Calculated properties

1. zinc-blende GeSi, Pb_Ge, ordered structure, neutral charge state: r²SCAN lead–silicon distance for the 4 closest silicon neighbors 2.58 Å, radial force constant k_r between Pb and each of its 4 nearest Si neighbours 7.3 eV/Å²
2. 4H-carborundum, Pb_C, 4H, hex. C lattice site, uncharged: HSE (remark: from a small supercell, whose images affect the defect strongly) lead–silicon distance for the 3 closest silicon neighbors 2.28 Å, radial force constant k_r between Pb and each of its 3 nearest Si neighbours 18.8 eV/Å², separation between lead and its 4th closest neighboring silicon atom 2.30 Å, k_stretch(Pb–Si) for the 4th nearest Si 17.2 eV/Å²